Simulation summary

Formula  Space group  System  Theory  Remark  Surface formation energy [J m⁻²]
rhombohedral Zr2IrAl3(12-32) slab  R-3m  -  r²SCAN  -  2.06
TiVO3  R3c  (01-12) surface  r2SCAN+U+rVV10  may be polar  1.68
one-dimensional long-period superstructure PdCu3(110) slab  P4/mmm  -  r²SCAN  -  1.82
wurtzite-stannite Cu2ZnGeS4  Pmn21  (120) surface  r²SCAN  -  0.33
orthorhombic strontium bromoiodide (SrIBr)  Pnma  (102) facet  r2SCAN+rVV10  -  0.36
Bi2O2Se  I4/mmm  (001) surface, another cut  r²SCAN  may be polar  1.49
tetragonal manganese disilicide (MnSi2)  P4/mmm  (100) facet  r²SCAN  -  1.90
cubic CaIn(321) slab  Pm-3m  -  r2SCAN+rVV10  perhaps lowered by a distortion  0.86
hexagonal dicobalt germanide(10-12) slab  P63/mmc  -  r²SCAN  perhaps lowered by a distortion  1.40
tetragonal lanthanum copper oxysulfide (LaCuOS)  P4/nmm  (102) facet  r²SCAN  -  0.65
orthorhombic Tb2Co2In(010) slab  Cmmm  -  r²SCAN  -  1.12
tetragonal SrPtGe3(103) slab  I4mm  -  r²SCAN  -  0.89
tetragonal LiTl2CuSe4(110) slab  I-4  -  r²SCAN  -  0.35
SrAu4Cd2  I4/mmm  (321) surface  r²SCAN  -  0.81
tetragonal Cs2Rb4O(107) slab  I4/mmm  -  r²SCAN  -  0.09
orthorhombic Hf4TlN2(130) slab  Cmcm  -  r²SCAN  -  1.41
hexagonal Pd5AuIn3(11-22) slab  P63/mcm  -  r²SCAN  -  1.18
tetragonal neodymium chromate(V) (NdCrO4)  I41/amd  (100) facet  r²SCAN  -  0.56
tetragonal YMg8Cu4(411) slab  I4/mmm  -  r²SCAN  -  1.09
K2(N3)Br  R-3m  (10-17) surface  r²SCAN  -  0.21
monoclinic KLi3Al4Se6(131) slab  C2/m  -  r2SCAN+rVV10  -  0.52
tetragonal La5Si4(102) slab  P41212  -  r²SCAN  -  0.96
orthorhombic TlSrO2(201) slab  Cmmm  -  r²SCAN  -  0.43
rhombohedral Y2Ni4Ga3(10-10) slab  R-3m  without spin polarization  r²SCAN  -  1.30
cubic GdNi4In(210) slab  F-43m  -  r²SCAN  -  1.74
orthorhombic CaMgGe(112) slab  Pnma  -  r²SCAN  -  0.92
cubic TaZn3(111) slab  Pm-3m  -  PBEsol  -  2.24
orthorhombic Y2GeAs(010) slab  Cmcm  -  r²SCAN  -  0.85
orthorhombic ordered SbTe0.5Se2.5(010) slab  Cmcm  -  r2SCAN+rVV10  perhaps lowered by a distortion  0.17
orthorhombic Y2AlH2(190) slab  Cmcm  -  r²SCAN  -  1.03
trigonal SrInSnH(0001) slab  P3m1  -  r2SCAN+rVV10  may be polar  0.80
CaLa2Bi2  P4/mbm  (110) surface  r2SCAN+rVV10  -  0.91